Simulation summary

[HSE06] orthorhombic La2Pt3As in No. 69, Bi_As defect, 1 out of 6: DOS within ~0.4 eV of EF = 0.353 states/eV per atom